DFT (r2SCAN) gives a (1 0 1)-oriented ThNi2B2C surface (space group I4/mmm) (half a layer of Th termination above Ni) a tensile surface stress averaged over directions of 1.3 N/m.
DFT (r2SCAN) predicts that a (0 1 1)-oriented orthorhombic platinum monogermanide surface (Ge termination above Pt) has a tensile surface stress averaged over directions of 1.1 N/m.